Calculated properties

1. SnPbGe$_{2}$Te$_{4}$ in R3m: r²SCAN+rVV10 (remark: without LO-TO splitting) highest phonon wavenumber at q = 0 (without LO–TO splitting) 162 cm-1